DFT results

Ti2C (Fd-3m); r2SCAN; E$_f$: -0.75 eV atom⁻¹
Hf$_6$CN$_2$ (P-31m); r2SCAN; E$_f$: -1.16 eV atom⁻¹